formula  symmetry  method  result
CeGeOS$_2$  P2$_1$/m  r2SCAN  net spin moment 0.00 μ_B/atom
B$_3$AsO$_6$  C2  r2SCAN  electron polaron mass 5.0 m0
Mg$_2$Sn$_2$As$_3$P  C2  r2SCAN+rVV10  root-mean-square displacement of Mg along one axis at 0 K 0.061 angstrom; root-mean-square displacement of Sn along one axis at 0 K 0.040 angstrom; root-mean-square displacement of As along one axis at 0 K 0.044 angstrom; root-mean-square displacement of P along one axis at 0 K 0.052 angstrom
La$_2$RhGa$_{10}$  I4/mmm  r2SCAN  B/G 2.93